Computed values

Na2UF6 in P321, neutral U-on-Na antisite, 27-atom cell
functional: r2SCAN-L
total magnetic moment per cell: 11 μ_B
maximum site-projected spin moment: 2.706 μ_B

Cl6K3Sc in R-3, No. 148, Ti-on-Sc substitution, on 1 of 4 sublattice sites
functional: r2SCAN+rVV10
total magnetic moment per cell: 1 μ_B
maximum site-projected spin moment: 0.871 μ_B

MnHgSe2 in P63/mmc, neutral Mn vacancy, 32-atom cell
functional: HSE06
total magnetic moment per cell: 18.14 μ_B
maximum site-projected spin moment: 3.791 μ_B

CoFe in P-6m2, No. 187, Al-on-Fe substitution, on 1 of 18 sublattice sites
functional: r2SCAN+rVV10
remark: doubtful
total magnetic moment per cell: 77.94 μ_B

AsBrHg3S4 in P6_3mc, No. 186, Tl-on-Hg substitution, on 1 of 12 sublattice sites
functional: SOGGA
remark: doubtful
total magnetic moment per cell: 0.334 μ_B
maximum site-projected spin moment: 0.062 μ_B

O12UY6 in R-3, No. 148, neutral Y vacancy, supercell of 38 atoms
functional: PBEsol
total magnetic moment per cell: 3 μ_B
maximum site-projected spin moment: 0.512 μ_B

Ca5S6Sr in C2/m, No. 12, Bi-on-S substitution (site 1 of 2), on 1 of 18 sublattice sites
functional: r2SCAN+D3(BJ)
total magnetic moment per cell: 1 μ_B
maximum site-projected spin moment: 0.425 μ_B

Pb4F7I in Cmcm, neutral F vacancy (11-fold site), 24-atom cell
functional: PBEsol
total magnetic moment per cell: 1 μ_B
maximum site-projected spin moment: 0.060 μ_B